Simulation summary

r2SCAN meta-GGA gives S solute at the Σ5(210)[001] STGB in fcc Ag (substituted for Ag where the boundary is most open, one solute atom per 0.75 nm² of grain boundary) (remark: this method missed its lab check) a segregation energy from substitutional solution in bulk silver (negative when the solute is bound) of -0.34 eV.